DFT results

Cl6InSeTl [I-4, tetragonal], on the lattice of TlInSeBr6 by evGW0@PBEsol → calculated smallest direct gap 4.603 eV